Computed values

DFT-PBEsol predicts that InNi$_{3}$ [I4/mmm] has a volume of 12.5 Å³/atom. DFT-r2SCAN predicts that MoW3O12 [P1] has a hole mass (harmonic mean over directions) of 3.097 m_e, a shear modulus (Hill average) of 44.83 GPa, a Young's modulus (Hill average) of 100.7 GPa, a highest zone-centre vibration of the computed cell of 1062 cm⁻¹, an energy of mixing from WO3 and MoO3 in the P21/c structure of 2.056 meV/atom and a Poisson's ratio (Hill average) of 0.123. In the lab, SiC (cubic, F-43m) shows a smallest direct gap of 6.0 eV (300 K). DFT-HSE06 predicts that carborundum [I2$_{1}$2$_{1}$2$_{1}$] has a calculated smallest direct gap of 0.165 eV. DFT-PBEsol predicts that NiRh$_{5}$ [P4/mmm] (+1% [001] uniaxial strain) (remark: without LO-TO splitting) has a top optical phonon of 253 cm-1. DFT-r2SCAN predicts that PdRu$_{2}$W [P4/mmm] has a resistivity from phonons at 300 K (in the basal plane) of 10.98 μΩ cm, a resistivity from phonons at 300 K (along c) of 12.94 μΩ cm, an electron-phonon coupling constant λ of 0.358 and an electrons' mean free path at 300 K of 10.04 nm. DFT-r2SCAN predicts that Al$_{2}$Ga$_{2}$NSb$_{3}$ [R3m] has a volume of 24.6 Å³/atom. AM05 gives Co4Ni2Al3In3 [I4/mmm] a density of states within about 0.4 eV of the Fermi level of 0.636 states/eV per atom, a spin polarisation near the Fermi level of 2.23 % and a largest spin moment on one atom of 0.442 μB. r²SCAN+SOC predicts that CrB-type YGe [Cmcm] has a volume of 22.7 Å³/atom. MS-PBEl gives NiV [P4/nmm] a calculated band gap of 0.00 eV. DFT-r2SCAN predicts that Cu$_{4}$PtIr$_{3}$ [P4/mmm] (lattice parameters set to Ir$_{3}$PtAl$_{4}$ values) has a density of states within about 0.2 eV of the Fermi level of 1.599 states/eV per atom. vdW-DF3-opt2 gives tellurium disulfide [R$\bar{3}$m] (under biaxial strain of -3% in the (0001) plane) a volume of 23.9 Å³/atom. Stillinger-Weber (force field) gives Zn$_{2}$HgCdSe$_{4}$ [I$\bar{4}$] a lowest optical phonon at the zone centre (negative if imaginary) of 87.21 cm⁻¹. rVV10+SOC gives ZnPb$_{2}$S$_{3}$ [Immm] an energy of formation of -0.54 eV/atom. Experiment gives GaMn3 (cubic D0_3, Fm-3m) a saturation moment per atom of 0.133 μB (film, 300 K, on V-buffered MgO, possible atomic disorder). DFT (LDA) predicts that GaMn$_{3}$ [Fm$\bar{3}$m] has a net moment of 0.03 μB/atom. DFT-r2SCAN gives ordered Sc$_{0.5}$In$_{0.5}$N [C2/m] a mean electron mass of 0.48 m_e. PET-OMat-S (machine-learned potential) predicts that Ag$_{2}$PdSc$_{3}$ [P4/mmm] has an elastic constant C44 of 42.74 GPa, a Poisson's ratio (Hill average) of 0.356, a longitudinal speed of sound in a polycrystal of 4.363 km/s, a transverse speed of sound in a polycrystal of 2.064 km/s and an elastic Debye temperature of 256.3 K.